Calculations on hexagonal intermetallic BaPb (P63/mmc) with HSE06 hybrid DFT yield a calculated Eg of 0.00 eV. With GAM, we obtain for tetragonal intermetallic MnFe4Co4Ni (P4mm) (+3% uniaxial strain along [110]) a calculated Eg of 0.00 eV. With HSE06 hybrid DFT, we obtain for tetragonal intermetallic YLu5Ru4Ni2 (I4/mmm) (at 1.5 GPa) a calculated Eg of 0.00 eV. With HSE06 hybrid DFT, we obtain for MnRu4Ge3 (I4/mmm) a calculated Eg of 0.00 eV. With HSE06 hybrid DFT, we obtain for monoclinic Sr4Ba2N3H3 (C2/m) (+1.5% biaxial strain in the (010) plane) a calculated Eg of 2.60 eV. With HSE06 hybrid DFT, we obtain for hexagonal PdCu6Ge (palladium copper germanide) (P-6m2) a calculated Eg of 0.00 eV. With DFT (PBEsol), we obtain for tetragonal titanium orthosilicate (I-4m2) a calculated Eg of 2.15 eV. Calculations on hexagonal Zr6PdSe2 (zirconium palladium selenide) (P-62m) (at 5 GPa) with HSE06 hybrid DFT yield a calculated Eg of 0.00 eV. Calculations on antiperovskite SnCa3O (Pm-3m) (+1.5% uniaxial strain along [111]) with r2SCAN-L yield a calculated Eg of 0.15 eV. Calculations on cubic manganese hexafluorotitanate (Fm-3m) (-1% biaxial strain in the (111) plane) with PBEsol+DMFT yield a calculated Eg of 4.57 eV. Calculations on orthorhombic HZnOF (Pmn21) with SCAN0 yield a calculated Eg of 5.80 eV. In the lab, HZnOF (Pna21) shows an optical gap of 3.25 eV (298 K, indirect transition assumed in Tauc analysis, UV-Vis Tauc plot). Calculations on triclinic C16H10ZnN4O2 (P-1) with DD-RSH-CAM yield a calculated Eg of 4.71 eV.